Computed values

hybrid DFT (HSE06) run on NaPbIrH6 in F-43m finished: electron effective mass = 0.49 electron masses
DFT-PBEsol run on trigonal RaCa2As2 in P-3m1 finished: electron effective mass = 0.55 electron masses
DFT-PBEsol run on tetragonal La2Hf2O5Se2 in I4/mmm finished: electron effective mass = 0.58 electron masses
DFT (r2SCAN) run on orthorhombic InGa2YSc2N6 in Amm2 finished: electron effective mass = 0.08 electron masses
rev-vdW-DF2 run on rhombohedral Mg2SeI2 in R-3m, 2D sheet, 3 layers thick finished: electron effective mass = 0.32 electron masses
DFT (r2SCAN) run on monoclinic Rb2SnI6 in P21/c finished: electron effective mass = 0.56 electron masses
hybrid DFT (HSE06) run on MgLi2SiSe2S2 in C2 finished: electron effective mass = 0.30 electron masses
DFT (LDA) run on monoclinic ScMoO4F in C2/m (remark: doubtful) finished: electron effective mass = 1.61 electron masses
BEEF-vdW run on monoclinic Sr8Te3SeH8 in C2/m (remark: doubtful) finished: electron effective mass = 0.44 electron masses
r2SCAN+SOC run on orthorhombic AgGaSe2 in Pna21 finished: electron effective mass = 0.10 electron masses
TPSS run on orthorhombic ScSCl in Pmmn, 2D sheet, 1L (remark: doubtful) finished: electron effective mass = 0.99 electron masses
HISS run on monoclinic BaSrCrO4 in P21/m finished: electron effective mass = 1.03 electron masses
DFT (r2SCAN) run on rhombohedral GaF3 in R-3m finished: electron effective mass = 0.42 electron masses
r2SCAN+rVV10+SOC run on tetragonal ordered AlP0.4Sb0.6 in I-4m2 finished: electron effective mass = 0.24 electron masses
DFT (r2SCAN) run on monoclinic ordered Al0.5In0.5As0.25Sb0.75 in C2 finished: electron effective mass = 0.07 electron masses
TASK run on monoclinic SrBiBS4 in C2/m (remark: doubtful) finished: electron effective mass = 0.59 electron masses